DFT results

Q: What does PBE give for NbC on GaN with an interlayer of ten aluminum nitride planes followed by one gallium nitride plane (strain −0.2%, indium in plane no. 4 of the channel) (remark: planes in order from the GaN)?
A: The sheet density is 15.7 10¹²/cm², the mean barrier height is 2.10 eV, the least buckling of a nitride plane is 0.58 Å, the depth of the electron gas is 8.00 Å and the subband splitting is 1.01 eV.

Task: estimate the LDA result for Hf on nitride planes Al·Al·Al·Al·Al·Al·Al·Al·Al·Al on GaN at −1% strain, In in channel plane 2 (remark: planes in order from the GaN).
Answer: sheet density 42.5 10¹²/cm², mean barrier height 1.47 eV, least buckling of a nitride plane 0.55 Å, depth of the electron gas 3.36 Å and subband splitting 1.00 eV

Q: What does LDA give for the TiN gate/9 ML AlN barrier/GaN channel stack (strain −2.4%, In in channel plane 4) (remark: planes in order from the GaN)?
A: The sheet density is 16.5 10¹²/cm², the mean barrier height is 2.14 eV, the least buckling of a nitride plane is 0.59 Å, the depth of the electron gas is 7.83 Å and the subband splitting is 1.20 eV.

Task: estimate the PBE result for NbN on nitride planes Al·Al·Al·Al·Al·Ga·Ga·Ga·Ga on GaN at +0% strain, In in channel plane 2 (remark: planes in order from the GaN).
Answer: sheet density 12.1 10¹²/cm², mean barrier height 1.28 eV, least buckling of a nitride plane 0.58 Å and depth of the electron gas 3.90 Å